According to HSE06, selenium on a lattice site adjacent to gold on a lattice site in c-elemental silicon (charge 0, spin 1/2, about Cs symmetry, nucleus: Si with 4 Si at 2.35 to 2.36 Å, 5.82 Å from the atom with the most spin, mean of 2 alike) (remark: sensitive to the k-mesh; the isotropic part lacks core polarization) has an eigenvalue of A(²⁹Si) closest to zero of -8.76 MHz, a ²⁹Si principal hyperfine coupling constant (intermediate in magnitude) of -9.02 MHz and a ²⁹Si A-tensor eigenvalue of greatest magnitude of -14.7 MHz.